DFT results

Compound	Symmetry	System	Method	Remark	Maximum zone-center phonon frequency (no LO-TO splitting) [cm-1]
ScAsS3Se	P1	lattice fixed to that of GaAsS3Se	r2SCAN	without LO-TO splitting	400
LaIBr2	Cmc21	uniaxial strain ε = +1% along [100]	HSE06+D3(BJ)	without LO-TO splitting	166